Computed values

Q: What does r2SCAN give for a C vacancy near the interface of SiO2 on the polar faces of 4H-SiC (model 3) (3.2 Å into the 4H-SiC from interface 2, the C face, (000-1), of 4H-SiC against SiO2, at a site bonded to 4 Si) (remark: one site in one model; includes a wider rearrangement of the stack; the carrier is trapped on other atoms nearby; involves a charge that breaks a bond of the interface's own; the same calculation in HSE06 missed its lab check)?
A: The effective correlation energy U (charge -1) is -0.16 eV.